Crystal & Symmetry & Method & Hyperbolic window width [eV] & Average interband ε₂ between 800 and 2500 nm \\
\hline
La₃Ag₂Au & P4/mmm, no. 123 & DFT (r2SCAN) & 0.00 & 23 \\
Y2Au5Zn5 & Pmmm & DFT (r2SCAN) & 0.00 & 44 \\
Sr₂YPt₄Zn₃ & P4̄m2, no. 115 & DFT (r2SCAN) & 0.00 & 30 \\
LaAu6Al4 & P-6m2 & DFT (r2SCAN) & 0.00 & 44 \\
PrPd2Al & Pnma & DFT (r2SCAN) & 0.00 & 38 \\
LaCu₃In₂ & Cmmm, no. 65 & DFT (r2SCAN) & 0.00 & 31 \\
La₅AuSn₂ & Pbam, no. 55 & DFT (r2SCAN) & 0.00 & 36 \\
Ga₃Al & Cmmm, no. 65 & DFT (r2SCAN) & 0.00 & 98 \\